Task: estimate the r²SCAN result for Ga5P3Se2S [Pmm2].
Answer: field gradient Vzz (Se) -18.1 ×10²¹ V/m², field gradient's asymmetry (Se) 0.10, field gradient Vzz (S) -14.5 ×10²¹ V/m², field gradient's asymmetry (S) 0.68, quadrupole coupling size (S) 24.3 MHz and highest NQR line (S) 13.0 MHz